Calculated properties

a Ga vacancy near the interface between HfO2 and GaAs(110) (interface 2 (lower GaAs (110) vs HfO2), 7.1 Å into GaAs, site with 4 As bonds) was studied in HSE06 (remark: one site in one model; this method missed its lab check), where its isotropic As-75 hyperfine coupling of the atom with the most spin (charge state -1) equals 180.6 MHz. a regular As-As bond with added O near the interface of Al2O3 on As-terminated GaAs(001) (1.0 Å into the GaAs from interface 1, the upper As-terminated (001) face of GaAs against Al2O3) was studied in HSE06 (remark: one site in one model; the defect moves or rebonds away from this site; this method missed its lab check), where its isotropic As-75 hyperfine coupling of the atom with the most spin (charge state +1) equals 86.4 MHz. Within HSE06, a Si dangling bond (backed by three N) with As in place of the Si near the interface of SiO2 on Si3N4 (6.8 Å into the amorphous Si3N4 from interface 1) (remark: one site in one model; this method missed its lab check) is found to have an isotropic As-75 hyperfine coupling of the atom with the most spin (charge state +1) of 2262.7 MHz.